Simulation summary

| compound | symmetry | theory | theoretical VBM–CBM gap [eV] |
|---|---|---|---|
| F6LiRbSi | #149 | HSE06 | 9.29 |